## BaSb2Se4 [P21/c]
r²SCAN results
magnetic moment: 0.00 μB/atom

## In3Pt4Sr2 [Cmce, orthorhombic]
GGA-PBEsol results
magnetic moment: 0.00 μB/atom

## Ge7F16 [Cc, monoclinic]
r²SCAN results
magnetic moment: 0.00 μB/atom

## hexagonal AlPdY
r²SCAN results
magnetic moment: 0.00 μB/atom